Formula & Space group & System & Functional & Remark & Result \\
\hline
MgCdGe2P4 & I-4 & - & DFT-PBEsol & - & elastic stiffness coefficient c13 57.46 GPa; elastic stiffness coefficient c33 89.80 GPa; elastic stiffness coefficient c44 45.94 GPa; Poisson's ratio ν_H in the Hill approximation 0.296; polycrystalline P-wave velocity 5.498 km s⁻¹; transverse sound velocity v_t of the polycrystalline aggregate 2.958 km s⁻¹ \\
Ca3RhSr & Pm-3m, #221 & - & DFT-r2SCAN & - & atomic volume 36.1 Å3/atom \\
Mo2NTi & P4/nmm, #129 & - & DFT-HSE06 & - & atomic volume 12.6 Å3/atom \\
ordered ZnS0.4Se0.4Te0.2 & R3m, #160 & - & DFT-HSE06 & - & calculated band gap E_g 1.24 eV \\
AlAu2Zr & P63/mmc, #194 & - & rev-vdW-DF2 & doubtful: it includes the strain energy of another functional's geometry & formation energy -0.58 eV per atom \\
ordered In0.25Ga0.75P0.75Sb0.25 & Pm, #6 & sheared by +4.5% between the [010] and [100] axes & PBE0 & - & calculated band gap E_g 1.18 eV \\
CoHfRuSi & F-43m, #216 & - & DFT-HSE06 & - & net spin moment 0.25 μ_B/atom \\
RaSe2Sr & R-3m, #166 & - & SOGGA & - & hole effective mass (harmonic mean over directions) 0.412 m_e; polycrystalline shear modulus in the Voigt-Reuss-Hill approximation 23.66 GPa; VRH Young's modulus 59.61 GPa; elastic stiffness coefficient c11 69.37 GPa; elastic stiffness coefficient c12 22.13 GPa \\